Computed values

Q: What does r2SCAN give for monoclinic Ti7In5 (C2/m, no. 12)?
A: The nearest neighbours (Ti–Ti) is 2.86 Å and the nearest neighbours (Ti–In) is 2.89 Å.

Task: estimate the r2SCAN result for rhombohedral PuAm6O12 (R-3, no. 148).
Answer: net moment 2.00 μB/atom